[LAK on r2SCAN geometries] low-density non-crystalline InGaZnO4 (mass density 5.24 g/cm³), Zn atom (bonded to 4 O; 3.61 Å from the defect) at interstitial H (charge +1; as a hydroxyl; nearest metals Zn at 2.4 Å, In at 2.6 Å, In at 2.9 Å, In at 3.1 Å and Ga at 3.2 Å) (remark: such values missed their lab check; a learned potential made the glass): QCC C_Q for Zn-67 = -12.2 MHz
[r2SCAN-D4//ωB97X-D3(BJ)] gas-phase ion-pair formation e⁻ + AlMe2(NHMe) → AlMe(NHMe)⁺ + CH3⁻ + e⁻ (remark: not checked against measurements): reaction threshold energy from thermochemistry at 0 K = 9.86 eV